DFT results

Task: estimate the rev-vdW-DF2 result for SiH2CH3(ads) on NiSi2(111) (Si-term., 1.7 PF3/nm² preadsorbed) (1.15 nm² cell) (remark: an adsorbed state may be short-lived).
Answer: shortest silicon-silicon bond from adsorbate to surface 2.35 angstrom, d(C–H) in the adsorbate 1.10 angstrom, d(C–Si) in the adsorbate 1.88 angstrom and d(Si–H) in the adsorbate 1.50 angstrom